At the DFT-LDA level, a (11-20) slab of SrTiNi2Sb2 in R3m, No. 160 (6.5 Å slab) shows a valence band maximum below the vacuum level of 3.7 eV.